Computed values

formula  case  functional  remark  shear domain-wall energy per unit length in the FK model [eV/nm]  line energy of a tensile domain wall in the Frenkel-Kontorova model [eV/nm]  domain wall (DW) width (tensile type, Frenkel-Kontorova estimate) [nm]
antiparallel PtS$_2$ bilayer undergoing an interlayer translation from the AbC AcB to the AbC BaC registry  biaxial strain of -4%, stacking sequence read from the bottom up, capital letters denote anions  r2SCAN+rVV10  not checked against measurements  0.774  1.355  6.17